Simulation summary

| compound | symmetry | case | theory | VBM depth below vacuum [eV] |
|---|---|---|---|---|
| ordered InTe0.5S0.5 | Pmn21, #31 | (100) face, 8.4-Å-thick slab | RPBE | 5.28 |